Simulation summary

InGaSeTe in R3m by DFT (LDA) (remark: without LO-TO splitting) → highest zone-center phonon frequency 258 cm-1